Calculated properties

Formula, Space group, System, Method, Remark, Result
adsorbed CH3O on the (111) surface of nickel, -, 0.85 nm² cell, rev-vdW-DF2, -, eΦ at an adsorbate coverage of 5.9 per nm² 3.18 eV; average QTAIM (Bader) charge per adsorbate at 5.9 nm⁻² -0.55 e; eΦ at an adsorbate coverage of 7.1 per nm² 3.22 eV; average QTAIM (Bader) charge per adsorbate at 7.1 nm⁻² -0.55 e; eΦ at an adsorbate coverage of 8.3 per nm² 3.35 eV; average QTAIM (Bader) charge per adsorbate at 8.3 nm⁻² -0.54 e
Mo2N, I41/amd, "freestanding [110]-oriented nanowire, 0.55 nm in diameter,, 12 atoms per repeat, as Mo8N4", r2SCAN, "this method missed its lab check on elements' work functions; partly reconstructed from the ideal cut; magnetic here, unlike the bulk, perhaps spuriously; counted from a Fermi level inside its gap", WF 3.90 eV
Cu, Fm-3m, "free-standing (111) nanofilm (thickness 3.1 nm), 15 atomic layers, with 9 N atoms/nm² adsorbed in an ordered layer on the top face", PBEsol on rescaled r2SCAN geometries, this method missed its lab check on elements' work functions, work function Φ averaged over both faces 5.74 eV
"aluminum (110) surface, bare before adsorption, with 4.4 × 10¹⁴ Cl atoms/cm² adsorbed", -, 0.90 nm² cell, RPBE//r2SCAN+rVV10, r2SCAN+rVV10 missed its lab check on level shifts, surface work function 5.02 eV; work function shift with respect to the unmodified surface 1.00 eV
"single Rh atom on suspended pristine graphene, 2% biaxial tension applied", -, "where it lands, in a periodic sheet of 72 atoms", r2SCAN+rVV10, -, Φ (atom side) 4.06 eV
Co, P63/mmc, "free-standing (11-20) nanofilm (thickness 0.49 nm), 4 atomic layers", RPBE on rescaled PBEsol geometries, this method missed its lab check on elements' work functions, WF 4.30 eV
coherent epitaxial W layer on the clean θ-TaN(0001) surface with Ta as the outermost substrate layer, -, 2 monolayers, r2SCAN+rVV10, the slab's magnetism may be an artefact, "workfunction 4.68 eV; nearest-neighbour distance between first-layer atoms and substrate Ta atoms 2.75 angstrom; Bader charge per atom in the first layer -0.15 e; size of the outermost atomic layer's Hirshfeld spin moment, per atom 0.00 Bohr magnetons; εd − EF (top layer) 0.06 eV"
Al3Sc, Pm-3m, "free-standing 1.73 nm diameter [100] nanowire, 56 atoms per repeat, as Al42Sc14", PBEsol on rescaled r2SCAN geometries, this method missed its lab check on elements' work functions, WF 3.79 eV
NTa, P-6m2, "free-standing (0001) nanofilm (thickness 0.43 nm), 3 atomic layers, both faces Ta-terminated", RPBE on rescaled r2SCAN geometries, this method missed its lab check on elements' work functions, WF 4.79 eV
an adlayer of (CH3)3CN on Mo(111), -, 1.55 nm² cell, rev-vdW-DF2, -, eΦ at an adsorbate coverage of 2.6 per nm² 3.21 eV; average QTAIM (Bader) charge per adsorbate at 2.6 nm⁻² -0.91 e; eΦ at an adsorbate coverage of 3.2 per nm² 2.99 eV; average QTAIM (Bader) charge per adsorbate at 3.2 nm⁻² -0.94 e; eΦ at an adsorbate coverage of 3.9 per nm² 2.98 eV; average QTAIM (Bader) charge per adsorbate at 3.9 nm⁻² -0.92 e
clean TiN(100), -, "inhibitor layer of pivalic acid (bound by tBuCOOH → C5H9O2* + ½ H2), 1.78 nm² cell, 0.6 molecules per nm²", r2SCAN+rVV10, its electronic state is in doubt, work function (WF) 2.88 eV
Cp adlayer on Si-terminated NbSi2(10-12), -, 2.05 nm² cell, rev-vdW-DF2, -, eΦ at an adsorbate coverage of 0.5 per nm² 4.65 eV; average QTAIM (Bader) charge per adsorbate at 0.5 nm⁻² -0.64 e; eΦ at an adsorbate coverage of 1.0 per nm² 4.37 eV; average QTAIM (Bader) charge per adsorbate at 1.0 nm⁻² -0.65 e; eΦ at an adsorbate coverage of 1.5 per nm² 4.28 eV; average QTAIM (Bader) charge per adsorbate at 1.5 nm⁻² -0.63 e